Computed values

Crystal	Symmetry	Functional	Remark	Result	experimental value
B2 FeRh	Pm-3m	r2SCAN meta-GGA	-	maximum magnetic moment on an individual atom 3.43 μB; μ0M 1.92 T; absolute value of the spin polarization at EF 82 %; energy of the lowest non-ferromagnetic order relative to the ferromagnetic state 56 meV per magnetic atom	ordered moment = 3.2 μB (CsCl type, for Fe, antiferromagnetic phase, neutron diffraction), saturation moment per atom = 1.85 μB (CsCl-type, polycrystal, 52.0 at.% Rh; high-temperature ferromagnetic phase, extrapolated to 0 K, magnetization)
Pd₃VTe₄	P4̄3m	DFT (PBE)	-	maximum magnetic moment on an individual atom 0.49 μB; μ0M 0.04 T; absolute value of the spin polarization at EF 28 %; energy of the lowest non-ferromagnetic order relative to the ferromagnetic state 6 meV per magnetic atom	-
Eu3Pt7B2	R-3m	DFT (PBE)	-	maximum magnetic moment on an individual atom 6.74 μB; μ0M 1.16 T; absolute value of the spin polarization at EF 70 %; energy of the lowest non-ferromagnetic order relative to the ferromagnetic state 9 meV per magnetic atom	-
Mn₂GeSe₄	I4̄2m	r2SCAN meta-GGA	-	maximum magnetic moment on an individual atom 4.22 μB; μ0M 0.00 T; energy of the lowest non-ferromagnetic order relative to the ferromagnetic state -87 meV per magnetic atom	-
LaCrSbO₆	P2/c	r2SCAN+U	the magnetic order is undecided	maximum magnetic moment on an individual atom 1.71 μB; μ0M 0.19 T; energy of the lowest non-ferromagnetic order relative to the ferromagnetic state 0.0 meV per magnetic atom	-
CrFeB₂	I4₁md	DFT (PBE)	-	maximum magnetic moment on an individual atom 1.50 μB; μ0M 0.67 T; absolute value of the spin polarization at EF 23 %; energy of the lowest non-ferromagnetic order relative to the ferromagnetic state 15 meV per magnetic atom	-
BaMn₂(PO₄)₂	P3̄	r2SCAN meta-GGA	-	maximum magnetic moment on an individual atom 3.96 μB; μ0M 0.00 T; energy of the lowest non-ferromagnetic order relative to the ferromagnetic state -5 meV per magnetic atom	-
LiCr₂MoO₆	P1	DFT (PBE)	-	maximum magnetic moment on an individual atom 2.17 μB; μ0M 0.00 T; energy of the lowest non-ferromagnetic order relative to the ferromagnetic state -24 meV per magnetic atom	-
RbTiCl3	Pm-3m	r2SCAN+U+rVV10	the magnetic order is undecided	maximum magnetic moment on an individual atom 1.56 μB; μ0M 0.00 T	-
LiMn₆Sb₆	P6̄2m	r2SCAN meta-GGA	-	maximum magnetic moment on an individual atom 3.94 μB; μ0M 0.99 T; absolute value of the spin polarization at EF 8 %; energy of the lowest non-ferromagnetic order relative to the ferromagnetic state 62 meV per magnetic atom	-
Rb₂AgO₂	Immm	r2SCAN meta-GGA	-	maximum magnetic moment on an individual atom 0.32 μB; μ0M 0.00 T; energy of the lowest non-ferromagnetic order relative to the ferromagnetic state -17 meV per magnetic atom	-
Fe₃IrP₈	P2/m	r2SCAN meta-GGA	the magnetic order is undecided	maximum magnetic moment on an individual atom 0.60 μB; μ0M 0.07 T; absolute value of the spin polarization at EF 52 %; energy of the lowest non-ferromagnetic order relative to the ferromagnetic state 0.0 meV per magnetic atom	-
La2CoVO6	P21/c	r2SCAN+U	-	maximum magnetic moment on an individual atom 2.58 μB; μ0M 0.00 T; energy of the lowest non-ferromagnetic order relative to the ferromagnetic state -1 meV per magnetic atom	-
Cs₂HgMnCl₆	R3̄m	r2SCAN meta-GGA	-	maximum magnetic moment on an individual atom 4.39 μB; μ0M 0.00 T; energy of the lowest non-ferromagnetic order relative to the ferromagnetic state -19 meV per magnetic atom	-
KCoVO₄	I4̄	r2SCAN+U	-	maximum magnetic moment on an individual atom 2.48 μB; μ0M 0.00 T; energy of the lowest non-ferromagnetic order relative to the ferromagnetic state -4 meV per magnetic atom	-
EuIr₂B₂	Fddd	r2SCAN meta-GGA	-	maximum magnetic moment on an individual atom 6.71 μB; μ0M 1.07 T; absolute value of the spin polarization at EF 63 %; energy of the lowest non-ferromagnetic order relative to the ferromagnetic state 8 meV per magnetic atom	-